DFT results

compound, space group, system, method, remark, E_f [eV per atom]
tetragonal In3AuSb2Te2, P-4m2, -, r²SCAN, -, -0.27
rhombohedral WNb2Hf2C5, R3m, "10% unlike-species pairs, R3m ordering", GGA-PBEsol, -, -0.63
tetragonal Lu2AsBi, P4/nmm, -, r²SCAN, -, -0.86
tetragonal Al2Pd5Y, I4/mmm, -, GGA-PBEsol, -, -0.95
tetragonal IrCoFe6Ti8, I4/mmm, -, GGA-PBEsol, -, -0.52
monoclinic SnCa3Ge5P6, Cm, -, HSE, doubtful: it includes the strain energy of another functional's geometry, -0.44
orthorhombic Ni6CoFe5, Immm, -, r²SCAN, -, -0.11
orthorhombic TaZrN2, Pmma, -, HSE, -, -1.44
rhombohedral SnGe8C, R3m, -, DFT-LDA, doubtful: it includes the strain energy of another functional's geometry, 0.33
monoclinic Mo3Ru, P21/m, -, GGA-PBEsol, -, 0.23
orthorhombic Ni3PdPtCr5, Amm2, -, r²SCAN, doubtful, -0.07
RuAl2, Cmcm, -, vdW-DF2, -, -0.62
trigonal TiSn2Se6, P-31m, -, PET-OMat-S (machine-learned potential), doubtful: it includes the strain energy of another functional's geometry, -0.54
Mg3Hg2S3Te2, I-4m2, -, r²SCAN, -, -0.90
tetragonal GaFe5Ti4, P4/mmm, -, DFT-LDA, doubtful: it includes the strain energy of another functional's geometry, -0.49
rhombohedral ordered ScAs0.5Sb0.5, R-3m, -, TM, -, -1.20
triclinic RuW3S4, P-1, -, r2SCAN+rVV10, doubtful: it includes the strain energy of another functional's geometry, -0.44
rhombohedral SnInPd, R3m, -, GGA-PBEsol, -, -0.24
tetragonal BAl4P4As, I-4, -, PBEsol+D3(BJ), -, -0.38
ScAgCr2O8, I-4m2, -, GGA-PBEsol, -, -1.93
CrMnSe4, C2/m, -, HSE, doubtful: it includes the strain energy of another functional's geometry, -0.57
tetragonal Sn4O4TeS3, I4mm, -, r2SCAN+D3(BJ), -, -0.83
tetragonal ordered Ge0.625Si0.375, P-4m2, -, WC, -, 0.02
rhombohedral MoLiNa2O3F3, R3, -, optB88-vdW, doubtful: it includes the strain energy of another functional's geometry, -2.74